1. orthorhombic intermetallic TiIrCu (Cmcm, #63): DFT-r2SCAN E$_{form}$ -0.5 eV per atom
2. hexagonal lanthanum indium copper silicide La$_2$InCuSi$_2$ (P-6m2, #187): vdW-DF-cx E$_{form}$ -0.5 eV per atom
3. Fr2KYCl6 (Fm-3m): DFT-HSE06 (remark: doubtful: it includes the strain energy of another functional's geometry) E$_{form}$ -2.3 eV per atom
4. rhombohedral lithium barium arsenide Li$_4$BaAs$_2$ (R-3m, #166): SevenNet-0+D3(BJ) (machine-learned potential) E$_{form}$ -0.9 eV per atom
5. Hg3STeSe (P21): r2SCAN+rVV10 E$_{form}$ -0.2 eV per atom
6. hexagonal barium gold silicide BaAuSi (P-6m2, #187): optPBE-vdW E$_{form}$ -0.6 eV per atom
7. cubic lithium scandium rhodium antimonide LiScRhSb (F-43m, #216): DFT (LDA) E$_{form}$ -0.9 eV per atom
8. tetragonal intermetallic TiAuAl (I4mm, #107): WC E$_{form}$ -0.5 eV per atom
9. Lu4Al3N7 (R3m): DFT-r2SCAN E$_{form}$ -1.6 eV per atom
10. tetragonal cadmium lead arsenide CdPbAs$_2$ (I-42d, #122): DFT-PBEsol E$_{form}$ 0.1 eV per atom
11. tetragonal calcium gallium nitride Ca$_3$GaN$_3$ (P4/mmm, #123): DFT (LDA) (remark: doubtful: it includes the strain energy of another functional's geometry) E$_{form}$ -0.9 eV per atom
12. monoclinic ordered Mg$_{0.6}$Cd$_{0.4}$O (C2/m, #12): DFT-PBEsol E$_{form}$ -2.0 eV per atom
13. tetragonal potassium silver hydride KAgH$_3$ (I4/mmm, #139): WC (remark: doubtful: it includes the strain energy of another functional's geometry) E$_{form}$ 0.0 eV per atom
14. trigonal molybdenum boride Mo$_2$B (P-31m, #162): DFT-HSE06 E$_{form}$ -0.1 eV per atom [observed: Mo2B (tetragonal, I4/mcm): formation enthalpy = -106.8 kJ/mol]
15. tetragonal InGeGaTe$_3$ (I4mm, #107): PET-OMat-S (machine-learned potential) E$_{form}$ -0.2 eV per atom
16. tetragonal Sr$_2$Ca$_2$As$_2$S (I4/mmm, #139): PET-OMat-S (machine-learned potential) E$_{form}$ -1.3 eV per atom